DFT results

Compound  Space group  Case  Method  Remark  Result
B33 ZrNi  Cmcm  r2SCAN structure, axes a < c < b  HSE06 + Boltzmann transport with a constant mean free path  the same calculation in r2SCAN missed its lab check; the lattice has imaginary phonons at 295 K in one or more functionals  apparent carrier concentration from the magnitude of the mean Hall coefficient at 295 K 4.58 ×10²² cm⁻³; Hall mobility at 295 K divided by the mean free path in nm 0.811 cm² V⁻¹ s⁻¹
Ga9Ni13  C2/m  r²SCAN geometry, b < c < a setting  HSE06 + Boltzmann transport with a constant mean free path  the same calculation in r2SCAN missed its lab check  apparent carrier concentration from the magnitude of the mean Hall coefficient at 295 K 26.0 ×10²² cm⁻³; Hall mobility at 295 K divided by the mean free path in nm 0.143 cm² V⁻¹ s⁻¹
Lu6Ni2Ga  Immm  r2SCAN structure, axes a < b < c  r2SCAN+SOC + Boltzmann transport with a constant mean free path  the same calculation in r2SCAN missed its lab check  apparent carrier concentration from the magnitude of the mean Hall coefficient at 295 K 1.69 ×10²² cm⁻³; Hall mobility at 295 K divided by the mean free path in nm 1.02 cm² V⁻¹ s⁻¹
rock-salt LaTe  Fm-3m  r2SCAN structure  PBEsol + Boltzmann transport with a constant mean free path  the same calculation in r2SCAN missed its lab check; without dispersion, so weakly bound layers or chains may lie too far apart  apparent carrier concentration from the magnitude of the mean Hall coefficient at 295 K 1.90 ×10²² cm⁻³; Hall mobility at 295 K divided by the mean free path in nm 2.33 cm² V⁻¹ s⁻¹
CeMg2Si2-type Pd2BaAs2  -  structure optimized with r2SCAN  PBEsol + Boltzmann transport with a constant mean free path  the same calculation in r2SCAN missed its lab check  apparent carrier concentration from the magnitude of the mean Hall coefficient at 295 K 4.54 ×10²² cm⁻³; Hall mobility at 295 K divided by the mean free path in nm 0.646 cm² V⁻¹ s⁻¹
CrB-type PdZr  -  r2SCAN-relaxed structure, a < c < b  r2SCAN+SOC + Boltzmann transport with a constant mean free path  the same calculation in r2SCAN missed its lab check; the lattice has imaginary phonons at 295 K in one or more functionals  apparent carrier concentration from the magnitude of the mean Hall coefficient at 295 K 2.91 ×10²² cm⁻³; Hall mobility at 295 K divided by the mean free path in nm 1.20 cm² V⁻¹ s⁻¹
GaLa3  Pm-3m  structure optimized with r2SCAN  r2SCAN+SOC + Boltzmann transport with a constant mean free path  the same calculation in r2SCAN missed its lab check; the lattice has imaginary phonons at 295 K in one or more functionals  apparent carrier concentration from the magnitude of the mean Hall coefficient at 295 K 4.08 ×10²² cm⁻³; Hall mobility at 295 K divided by the mean free path in nm 1.37 cm² V⁻¹ s⁻¹
Zr9Pt11  I4/m  r2SCAN structure  r2SCAN+SOC + Boltzmann transport with a constant mean free path  the same calculation in r2SCAN missed its lab check; the mean Hall coefficient's sign depends on the scattering that is assumed  apparent carrier concentration from the magnitude of the mean Hall coefficient at 295 K 4.66 ×10²² cm⁻³; Hall mobility at 295 K divided by the mean free path in nm 0.476 cm² V⁻¹ s⁻¹
Ga8CoLu2  P4/mmm  structure optimized with r2SCAN  HSE06 + Boltzmann transport with a constant mean free path  the same calculation in r2SCAN missed its lab check; so anisotropic that a polycrystal's value can lie far from the mean  apparent carrier concentration from the magnitude of the mean Hall coefficient at 295 K 2.01 ×10²² cm⁻³; Hall mobility at 295 K divided by the mean free path in nm 2.22 cm² V⁻¹ s⁻¹
YRh4B4  P42/nmc  r2SCAN structure  PBEsol + Boltzmann transport with a constant mean free path  the same calculation in r2SCAN missed its lab check  apparent carrier concentration from the magnitude of the mean Hall coefficient at 295 K 4.68 ×10²² cm⁻³; Hall mobility at 295 K divided by the mean free path in nm 0.981 cm² V⁻¹ s⁻¹
CoReB  Pnma  r2SCAN-optimized geometry with lattice parameters b < a < c  r2SCAN + Boltzmann transport with a constant mean free path  this method missed its lab check; so anisotropic that a polycrystal's value can lie far from the mean  apparent carrier concentration from the magnitude of the mean Hall coefficient at 295 K 3.16 ×10²² cm⁻³; Hall mobility at 295 K divided by the mean free path in nm 1.46 cm² V⁻¹ s⁻¹
RuTaTe4  Pmn21  r2SCAN-relaxed structure, a < b < c  r2SCAN+SOC + Boltzmann transport with a constant mean free path  the same calculation in r2SCAN missed its lab check; without dispersion, so weakly bound layers or chains may lie too far apart; so anisotropic that a polycrystal's value can lie far from the mean  apparent carrier concentration from the magnitude of the mean Hall coefficient at 295 K 0.397 ×10²² cm⁻³
C15 LaRh2  Fd-3m  r2SCAN structure  PBEsol + Boltzmann transport with a constant mean free path  the same calculation in r2SCAN missed its lab check  apparent carrier concentration from the magnitude of the mean Hall coefficient at 295 K 2.73 ×10²² cm⁻³; Hall mobility at 295 K divided by the mean free path in nm 1.26 cm² V⁻¹ s⁻¹
Ga2Au3Rb  Pnma  r²SCAN geometry, b < c < a setting  r2SCAN + Boltzmann transport with a constant mean free path  this method missed its lab check; the bands' parts of the mean Hall coefficient nearly cancel, so unequal scattering could change even its sign; so anisotropic that a polycrystal's value can lie far from the mean  apparent carrier concentration from the magnitude of the mean Hall coefficient at 295 K 1.34 ×10²² cm⁻³; Hall mobility at 295 K divided by the mean free path in nm 1.51 cm² V⁻¹ s⁻¹
SrAl2Ge2  P-3m1  r2SCAN structure  PBEsol + Boltzmann transport with a constant mean free path  the same calculation in r2SCAN missed its lab check; it has a gap, or nearly one, in some functional, so may be no metal; the mean Hall coefficient's sign depends on the scattering that is assumed; so anisotropic that a polycrystal's value can lie far from the mean  apparent carrier concentration from the magnitude of the mean Hall coefficient at 295 K 0.468 ×10²² cm⁻³; Hall mobility at 295 K divided by the mean free path in nm 1.65 cm² V⁻¹ s⁻¹
Mo5Ge3  I4/mcm  structure optimized with r2SCAN  LAK + Boltzmann transport with a constant mean free path  the same calculation in r2SCAN missed its lab check  apparent carrier concentration from the magnitude of the mean Hall coefficient at 295 K 1.86 ×10²² cm⁻³; Hall mobility at 295 K divided by the mean free path in nm 2.01 cm² V⁻¹ s⁻¹